β-Si3N4(0001) with 6.0 NH2 and 6.0 NH per nm², after replacing 4.0 NH2 per nm² by Cl (1.50 nm² cell) was studied in r²SCAN+rVV10 (remark: from a provisional projection), where its average Si-N back-bond ICOHP before surface modification (bonds that stay intact, surface Si that receives 1 added Cl) equals -8.21 eV and its mean ICOHP per intact Si–N back bond in the modified surface, surface Si carrying 1 added Cl equals -8.24 eV.
Within r²SCAN+rVV10, the AlN(0001) surface with 3/4 ML NH2 and 1/4 ML NH3 atop Al, after substitution of Cl for 1.0 NH2 per nm² (simulation cell with a 1.00 nm² cross-section parallel to the surface) (remark: from a provisional projection; the polar slab has an unscreened field) is found to have an average Al-N back-bond ICOHP before surface modification (bonds that stay intact, surface Al that receives 1 added Cl) of -5.57 eV and a mean ICOHP per intact Al–N back bond in the modified surface, surface Al carrying 1 added Cl of -5.77 eV.